1. Cu2TlInTe4 (space group C2): PBEsol mixing enthalpy with respect to I$\bar{4}$2d CuInTe$_2$ and I$\bar{4}$2d CuTlTe$_2$ 0.407 meV/atom
2. Cu4Tl3InTe8 (space group C2): PBEsol mixing enthalpy with respect to I$\bar{4}$2d CuInTe$_2$ and I$\bar{4}$2d CuTlTe$_2$ 0.628 meV/atom